First-principles data

HSEsol gives BeHg4Te5 (Cm) a theoretical E_gap of 0.44 eV.
r2SCAN+D3(BJ) gives Se_N in C4NNb5 (R-3m, rhombohedral) (substituted fraction x = 1/4) (remark: doubtful: it includes the strain energy of another functional's geometry) an energy of substitution of 3.02 eV.